Calculated properties

Calculations on the etch step COF2(g) → COF (on 1 O) + F (on 1 W) (COF2 breaking its C-F bond) on unmodified (001) face of monoclinic-phase WO3 (lateral cell area of 1.08 nm²) with HSE06-D3(BJ)//r²SCAN+rVV10 (remark: not checked against measurements) yield an ETS − E_separated reactants of 0.86 eV and a reverse activation barrier, Ea,rev of 1.06 eV.